First-principles data

Crystal & Symmetry & Case & Theory & Computed direct band gap [eV] \\
\hline
Ba4AsTe2I & I4/mmm & keeping the Ba4SbTe2I lattice & HSE06 & 1.561 \\
Rb3SeF & Pm-3m & - & PBEsol+D3 & 1.989 \\